DFT results

1. 1T-SnSe2 (P-3m1), +3% shear strain between [1-100] and [11-20]: PBE+D3(BJ) wavenumber of the lowest-lying optical phonon at the Brillouin zone centre (negative if imaginary) 122.1 1/cm
2. orthorhombic ordered NbAs0.25P0.75 (Pmm2): SevenNet-l3i5 (machine-learned potential) wavenumber of the lowest-lying optical phonon at the Brillouin zone centre (negative if imaginary) 79.34 1/cm
3. tetragonal KCdSb (P4/nmm), [110] axis strained uniaxially by -0.75%: r²SCAN (remark: doubtful) wavenumber of the lowest-lying optical phonon at the Brillouin zone centre (negative if imaginary) 24.55 1/cm
4. monoclinic Cd2HgS2Se (Cm): LDA wavenumber of the lowest-lying optical phonon at the Brillouin zone centre (negative if imaginary) 32.38 1/cm